In<sub>2</sub>PSb [No. 164], (10-10) slab, 6.9 Å film; HISS; work function φ 4.1 eV
Co<sub>3</sub>GeY<sub>2</sub> [No. 166], substitutional scandium on the yttrium site, 1 in 8; MS0; electronic density of states near the Fermi level (within about 0.4 eV) 0.917 states/eV per atom
AsPRh [No. 14], (001) slab, 11.0 Å film; SCAN+rVV10; work function φ 5.0 eV
BaCrNbO<sub>6</sub>Sr [No. 216]; r2SCAN-L (remark: not the ground state; doubtful); hole eff. mass (directional harmonic avg.) 2.804 m_0
Se<sub>2</sub>TaTe<sub>2</sub>Zr [No. 164]; rVV10; electronic density of states near the Fermi level (within about 0.4 eV) 0.438 states/eV per atom; VRH shear modulus G 23.81 GPa; Young's modulus (Voigt–Reuss–Hill average) 58.58 GPa; elastic constant C<sub>11</sub> 98.20 GPa; elastic constant C<sub>12</sub> 22.47 GPa; elastic constant C<sub>13</sub> 13.75 GPa
Ge<sub>8</sub>SSe<sub>6</sub>Te [No. 1]; DFT (PBEsol); lattice parameter a 3.941 Å; cell length b 6.989 Å; lattice constant c 13.57 Å
Ag<sub>2</sub>AuIn [No. 164]; PET-OMat-S (machine-learned potential); volume per atom 20 Å^3/atom
BiClF<sub>2</sub>, (001) film, about 14 Å thick (on the ordered crystal's own axes), with H for the outermost F; MS-B86bl; calculated band gap 2.2 eV
S<sub>5</sub>Sn<sub>4</sub> [No. 87], (001) slab, 11.1 Å film; vdW-DF3-opt1; electronic density of states near the Fermi level (within about 0.2 eV) 0.462 states/eV per atom
Au2AgZn [R-3m], (10-10) surface, 8.4 Å film; r2SCAN meta-GGA (remark: doubtful: the cells may differ in a second way, such as a distortion that only some of them made, so their differences needn't come from the stated change); work function φ 4.6 eV
GeP, substitutional arsenic on the phosphorus site in a sheet, 1 in 18; r2SCAN meta-GGA; lattice parameter a 3.640 Å; thickness t measured between outermost atomic centres 4.674 Å; mean dopant–neighbour distance over the 3 closest atoms 2.435 Å; relative variation of the area per atom 0.448 %
Ni<sub>2</sub>SnY<sub>2</sub> [No. 71], (010) slab, 5.6 Å film; DFT-LDA; electronic density of states near the Fermi level (within about 0.2 eV) 0.773 states/eV per atom
CrB-type GeY, (110) slab, 11.8 Å film; optB88-vdW; calculated band gap 0.0 eV; vs observed: bulk GeY (Cmcm): band gap 0 eV (metallic, no gap)
Al<sub>10</sub>Cu<sub>2</sub>Pt<sub>3</sub> [No. 139], substitutional zinc on the copper site, 1 in 4; DFT-LDA (remark: doubtful: it includes the strain energy of another functional's geometry); energy of substitution 0.5 eV
CaLa<sub>2</sub>Zn [No. 123], neutral vacant lanthanum site, 32-atom cell, from the pure elements; r2SCAN+SOC; defect formation enthalpy ΔH<sub>f</sub> 1.4 eV
B2 ScZn [No. 221]; r2SCAN meta-GGA; electronic density of states near the Fermi level (within about 0.4 eV) 0.738 states/eV per atom
Au<sub>3</sub>Ni<sub>2</sub>Ti<sub>3</sub> [No. 189], substitutional scandium on the titanium site, 1 in 9; PET-OMAD-S (machine-learned potential); energy of substitution -0.5 eV
Ge<sub>2</sub>Mg<sub>2</sub>SSe<sub>2</sub>Te [No. 8]; DFT-LDA (remark: doubtful: it includes the strain energy of another functional's geometry); E<sub>f</sub> -0.7 eV per atom
CoMo<sub>2</sub>NiSi<sub>2</sub> [No. 160], substitutional tin on the silicon site (4-fold site), 1 in 8; DFT (PBEsol); electronic density of states near the Fermi level (within about 0.4 eV) 0.946 states/eV per atom
Nb<sub>2</sub>Pd [No. 69], (100) slab, 9.0 Å film; mBEEF; work function φ 3.8 eV
Hf<sub>3</sub>S<sub>3</sub>Se<sub>7</sub>Ta<sub>2</sub> [No. 156], substitutional arsenic on the sulfur site (site 2 of 3), 1 in 9; r2SCAN meta-GGA; electronic density of states near the Fermi level (within about 0.4 eV) 0.331 states/eV per atom
Hf<sub>2</sub>NbS<sub>8</sub>Zr [No. 6], sheet, 1 layer; r2SCAN+rVV10+SOC; electronic density of states near the Fermi level (within about 0.2 eV) 0.333 states/eV per atom
MgO<sub>2</sub>Zn [No. 186], neutral vacant oxygen site (next to 1 Mg and 3 Zn), 32-atom cell; HSE06 hybrid DFT; calculated largest gap near E<sub>F</sub> 2.416 eV; calculated E<sub>gap</sub> (HOMO-LUMO) 2.416 eV; vs observed: Mg0.5Zn0.5O (alloy): band gap 4.5 eV (film, metastable solid solution)
CN<sub>4</sub>NbTi<sub>4</sub> [No. 160]; r2SCAN+SOC; electronic density of states near the Fermi level (within about 0.4 eV) 0.373 states/eV per atom